First-principles data

zinc metasilicate [Ibam, no. 72], +0.5% uniaxial strain along [010] by DFT (LDA) -> hole mass (harmonic mean over directions) 1.628 m_e
ScAgCl4 (scandium silver chloride) [P2/m, no. 10] by PBE+D3(BJ) (remark: without LO-TO splitting) -> highest zone-center phonon frequency 314 cm-1
intermetallic AgCu2Sn [Pm, no. 6], +2.4% uniaxial strain along [001] by DFT-r2SCAN -> density of states within about 0.2 eV of the Fermi level 0.226 states/eV per atom, uniaxial stress, positive in tension 1.181 GPa
carbon, two-dimensional (2D) nanosheet, -1% biaxial strain in its plane by DFT-r2SCAN -> mean distance to the nearest neighbour 1.405 Å, height between the outermost atoms 0.000 Å, shortest distance from C to its first shell of neighbours 1.405 Å, longest distance from C to its first shell of neighbours 1.405 Å